Calculated properties

DFT (r2SCAN) predicts that La2Pt4InGe3 (P-4m2) has a R(450 nm) of 40 %, a R(550 nm) of 46 %, a R(633 nm) of 48 % and a R(650 nm) of 50 %.
DFT (r2SCAN) predicts that Ta4NbRh5 (P4/mmm) has a plasma energy ħω_p of 6.91 eV, a root-mean-square Fermi velocity of 6.32 ×10⁵ m/s, a resistivity–mean free path product (ρλ) of 6.82 ×10⁻¹⁶ Ω m², a minimum unscreened plasma frequency of 6.62 eV, a largest intraband plasma frequency of 7.06 eV and a ρλ along the most favorable axis of 6.28 ×10⁻¹⁶ Ω m².